Calculated properties

bare ruthenium(0001), reaction [C2H5O]* + HfI4 → I* + [C2H5O]HfI3 at a full inhibitor layer of ethanol (bound by EtOH → C2H5O* + ½ H2; 5.7 per nm²), less one molecule per cell,, 1.57 nm² cell by rev-vdW-DF2//r2SCAN+rVV10 (remark: not checked against measurements; a lower path may exist; from a constrained structure, not a true saddle; the top may be a constrained point on the way into the layer) → transition-state energy referenced to the reactants at infinite separation -0.04 eV
(110) face of bare molybdenum, ordered monolayer of the thiol C11H22S (R-SH → RS* + ½ H2, R = undec-10-enyl), 4.77 molecules per nm², 1 per cell by rev-vdW-DF2 (remark: this kind of calculation missed its lab check; such tilts were far too large) → polar angle of the tail axis measured from the substrate normal 34 degrees
β-gallium oxide in C2/m, no. 12, missing Ga atom, charge 0, spin 1/2, on the Ga site with 4 O at a mean 1.84 Å, about C1 symmetry, nucleus: Ga with 6 O at 1.92 to 2.20 Å, 2.2 Å from the atom with the most spin by PBEsol on HSE06 geometries (remark: this charge is never the stable one; the sign means little, as η is near 1) → ⁶⁹Ga quadrupole coupling constant -18.0 MHz
gas-phase electron-impact dissociative ionization PFCl + e⁻ → F⁺ + PCl + 2e⁻ by CCSD(T)//ωB97X-D3(BJ) (remark: not checked against measurements) → 0 K thermochemical threshold energy 22.11 eV
the reactant complex of the gas-phase ligand exchange Nb((CH3)3CN)(N(CH3)2)3 + Al(CH3)3 → Nb((CH3)3CN)(N(CH3)2)2(CH3) + Al(N(CH3)2)(CH3)2, singlet by PW6B95-D3(BJ)//ωB97X-D3(BJ) (remark: not checked against measurements) → enthalpy change from the free reactants at 298 K -106.5 kJ/mol
zinc-blende indium phosphide, P interstitial, charge +2, spin 1/2, about C3v symmetry, nucleus: In with 5 P at 2.50 to 2.91 Å, 2.91 Å from the atom with the most spin, mean of 3 alike by HSE06 hybrid DFT (remark: this charge is never the stable one) → Voronoi spin population of the atom 0.010 electrons, spin-up minus spin-down s occupation in the atom's PAW sphere 0.003 electrons, net p-electron spin within the atom's projector augmented-wave sphere -0.001 electrons, integrated d spin density inside the atomic PAW sphere 0.006 electrons
P impurity in a Σ3 [1-10](112) symmetric tilt boundary of FCC Cu, substituting for Cu, 6.39 solute atoms per nm² by r2SCAN meta-GGA → minimum P-Cu distance 2.37 Å, nearest-neighbour P–P spacing (minimum) 2.53 Å, Q_Bader of solute P -0.49 e, expansion normal to the boundary relative to the clean boundary 0.15 Å
c-silicon, substitutional Co, charge -2, spin 3/2, about Td symmetry, nucleus: Si with 1 Co at 2.31 Å and 3 Si at 2.34 to 2.35 Å, 2.31 Å from the atom with the most spin, mean of 4 alike by HSE06 hybrid DFT (remark: sensitive to the k-mesh) → Voronoi spin population of the atom 0.052 electrons, net p-electron spin within the atom's projector augmented-wave sphere -0.002 electrons, integrated d spin density inside the atomic PAW sphere 0.005 electrons
interstitial H in amorphous In-Ga-Zn oxide (In:Ga:Zn = 1:1:2), 162-atom sample no. 7, Fermi level at the conduction band minimum, against ½H2 by HISS (remark: a learned potential made the glass; the activation energy is too high, to judge by measurements; corrected for the glass's own relaxation) → formation energy of the most stable site plus percolation barrier for migration, charge +1 0.68 eV
neutral O atom interacting with a neutral Ge atom in vacuum, lowest electronic state found, relative to the separate atoms by scalar-relativistic LDA (remark: not checked against measurements) → E_int at R = 1 Å 28.40 eV, E_int at R = 1.1 Å 11.65 eV, E_int at R = 1.2 Å 1.804 eV, E_int at R = 1.3 Å -3.760 eV, E_int at R = 1.4 Å -6.705 eV
InGaZnO4 in the amorphous phase, O atom (of a hydroxyl; neighbours Zn at 1.94 Å (which has 4 O), In at 2.15 Å (5 O), In at 2.30 Å (5 O); H at 1.016 Å; 1.02 Å from the defect) at interstitial H (charge +1; as a hydroxyl; nearest metals In at 2.5 Å, Ga at 2.5 Å, Zn at 2.5 Å, In at 2.5 Å and In at 3.0 Å) by LAK with a full core hole on r2SCAN geometries (remark: such values missed their lab check; a learned potential made the glass) → O K-edge XANES onset shift (same atom, with defect minus without) 1.99 eV, O K-edge XAS spectral centroid relative to that of the same atom in the absence of the defect 0.94 eV
gas-phase dissociation ZnMe(GeH3) → Zn(GeH3) + CH3 by PBE0-D3(BJ)//ωB97X-D3(BJ) (remark: not checked against measurements) → BDE at 0 K 2.88 eV
formation of [Cu(C3H4N2)(OH)(H2O)3]⁺ from [Cu(H2O)6]²⁺ and C3H3N2⁻ with release of 2 H2O in aqueous solution, ligand, in any protonation state: imidazole by r2SCAN-D4/SMD//B3LYP-D4 with 12 explicit outer waters (remark: the same calculation in ωB97M-V/SMD missed its lab check; the method's mean absolute error on like measurements is 1.9 log units) → log K for binding at 25 °C 16.7
gaseous NbI3, name: niobium triiodide by binary-encounter-Bethe (BEB) theory on Hartree-Fock orbitals with an ωB97M-V threshold (remark: not checked against measurements; its ionization threshold is unsure; Hartree-Fock's electronic state may differ from DFT's) → total electron impact ionisation cross-section at 8 eV 0.0365 Å², total electron impact ionisation cross-section at 10 eV 0.321 Å², total electron impact ionisation cross-section at 12 eV 1.77 Å², total electron impact ionisation cross-section at 15 eV 5.77 Å², total electron impact ionisation cross-section at 20 eV 11.0 Å², total electron impact ionisation cross-section at 30 eV 16.4 Å²
the gas-phase dissociation GeCl3(NEtMe)⁺ → GeCl3⁺ + NEtMe by ωB97M-V//ωB97X-D3(BJ) (remark: not checked against measurements; the ion is at best metastable) → ΔE_diss(0 K) 3.17 eV
ZrCl4/θ-TaN(0001), bare Ta termination, coverage 1.12 per nm², intact by r2SCAN+rVV10 (remark: partly dissociated, with a bond stretched by over 18%; the surface is metastable, as it has a lower form; at best metastable, as a reacted form is lower in r2SCAN+rVV10) → minimum Zr-Ta distance between adsorbate Zr and surface Ta 2.73 Å, minimum Cl-Ta distance between adsorbate Cl and surface Ta 2.52 Å, largest change in Zr-Cl bond length on adsorption 0.530 Å
amorphous SiO2 with 4.1 OH per nm², reaction C6H15OSi* + H* → C6H16OSi at a full inhibitor layer of butyl(dimethylamino)dimethylsilane (bound by SiMe2(nBu)(NMe2) + H* → SiC6H15* + C2H7N; 2.1 per nm²), 1.45 nm² cell by transition-state theory on rev-vdW-DF2//r2SCAN+rVV10 (remark: r2SCAN+rVV10 missed its lab check on layers' densities and losses; one patch of a glass that a learned potential made; the slab has a lower form; with estimated vibrations) → −kB d ln k_des/d(1/T) of the gaseous product at 250 °C 0.78 eV, log10 of the desorption rate constant of the gaseous product in s⁻¹ at 250 °C 10.4
hydrogenated amorphous silicon carbonitride (SiCN:H) with 21% H (modelled as Si46N32C26H28), one NH3 molecule, at one cell's lowest site, centred 0.46 Å from the nearest atom of the undisturbed glass, closest contact H to N 1.43 Å by PBE0-D3(BJ) on r2SCAN+rVV10 geometries (remark: not checked against measurements; the glass is a bond-switching model; bonds of the glass change; for the intact gas, which may also react with the glass; counted from a lower form of the glass) → solution energy E_sol (gas-phase reference, negative = bound) -1.17 eV
dinickel silicide (Ni2Si) in Pnma, no. 62, 0.2 at.% excess Ni by RPBE + transition-state theory with r2SCAN vibrations (remark: the same calculation in r2SCAN missed its lab check on diffusion in compounds; a lower path may exist) → Arrhenius activation energy of the c-axis mass-transport diffusion coefficient of Si (not the tracer coefficient) at 300 °C 2.23 eV, log₁₀(Dc / cm² s⁻¹) for net Si transport at 100 °C (non-tracer) -33.0, log₁₀(Dc / cm² s⁻¹) for net Si transport at 300 °C (non-tracer) -22.5, log₁₀(Dc / cm² s⁻¹) for net Si transport at 400 °C (non-tracer) -19.6
the (130) twin boundary in C54 TiSi2, with a the shortest axis and c the longest by r2SCAN meta-GGA → site-to-nucleus distance of the largest interstitial site 1.82 Å
amorphous phase of In-Ga-Zn-O with 4:2:3 cation stoichiometry, O atom (bonded to 4 In; 2.63 Å from the defect) at an O vacancy (charge 0; the missing O was bonded to 3 In and 1 Zn; nearest metals In at 1.7 Å, In at 2.1 Å, Zn at 2.4 Å, In at 2.7 Å and Zn at 3.1 Å) by r2SCAN meta-GGA (remark: such values missed their lab check; a learned potential made the glass; it may ionize in a larger cell) → ¹⁷O C_Q -4.04 MHz, asymmetry parameter η of the electric field gradient tensor 0.37
CoCp(CO)2 adsorbed on TiN(111), with a full layer of NH in the places of the next N, coverage 1.08 per nm², intact by r2SCAN+rVV10 (remark: an idealized termination) → shortest nonbonded O···H distance between adsorbate O and surface H 2.36 Å, largest change in Co-C bond length on adsorption 0.051 Å, largest change in C–C bond distance upon adsorption 0.025 Å
bare W(100) slab, one impact of a neutral 15 eV He atom, incident along the normal, on a line that passes 1.63 Å from W at the top and 1.06 Å from W 1.5 Å below the top, slab at 0 K, at the moment of the greatest force on the projectile by PBEsol on r2SCAN geometries (remark: not checked against measurements; one trajectory, not a mean) → potential energy change ΔE_pot from the resting slab and far-off projectile 12.46 eV
amorphous InZnO_x (In/Zn = 5/1), O atom (bonded to 3 In; 2.77 Å from the defect) at an O vacancy (charge +2; the missing O was bonded to 3 In; nearest metals In at 2.0 Å, In at 2.3 Å, In at 2.7 Å, In at 3.2 Å and In at 3.3 Å) by HSE06 on r2SCAN geometries (remark: such values missed their lab check; a learned potential made the glass) → ¹⁷O C_Q 4.16 MHz